First-principles data

Crystal	Symmetry	Case	Method	Remark	Result
K2CaMgF6	Fm-3m, cubic	-	r2SCAN meta-GGA	-	volume per atom 14.7 Å³/atom
GaAl2As3	P3m1, trigonal	-2% biaxial strain in the (10-10) plane	PBE0-1/3	-	theoretical minimum direct band gap 3.205 eV
AlSiO3	P-31m, trigonal	-	PBEsol+D3(BJ)	-	mean clamped-ion dielectric constant 3.243; static refractive index n(0) averaged over directions 1.801; ne − no -0.015
FrKI2	R-3m, rhombohedral	+3% biaxial strain in the (0001) plane, other dimensions held	r2SCAN meta-GGA	without LO-TO splitting	ω_max(Γ) 93 cm⁻¹
Ga2AlPSb2	P3m1, trigonal	-1.5% uniaxial strain along [1-100]	r2SCAN meta-GGA	-	mean strain normal to the load axis 0.353 %
Ga4NAs2Sb	I-4	-	LAK	-	theoretical minimum direct band gap 0.343 eV
BaSrCdB2O6	Cm, monoclinic	-	MACE-MPA-0 (machine-learned potential)	-	VRH shear modulus G 35.25 GPa; VRH-averaged elastic modulus E 91.84 GPa; Poisson's ratio (Voigt–Reuss–Hill average) 0.303; polycrystalline longitudinal sound velocity 4.974 km s⁻¹; polycrystalline transverse sound velocity 2.647 km s⁻¹; Debye temperature from elastic constants 368.4 K
Rb2SiGeH6	Pm, monoclinic	-	r2SCAN meta-GGA	-	lowest optical phonon frequency at Γ (imaginary shown as negative) 51.21 cm⁻¹; mean clamped-ion dielectric constant 3.317; static refractive index n(0) averaged over directions 1.821
Ca4BaTe5	I4/mmm, tetragonal	-	DD-RSH-CAM	-	theoretical minimum direct band gap 2.553 eV
ScAl2BN4	Pm, monoclinic	-	r2SCAN meta-GGA	doubtful: the cell and its end members may not have kept one structure	formation energy referenced to the Pm phases of ScAl3N4 and ScB3N4 166.5 meV/atom
LaPdSn	P-6m2, hexagonal	-	optB88-vdW	-	volume per atom 25.2 Å³/atom
KAgF2	P63/mmc, hexagonal	+1.5% biaxial strain in the (11-20) plane	r2SCAN meta-GGA	-	lattice strain perpendicular to the (11-20) planes -2.010 %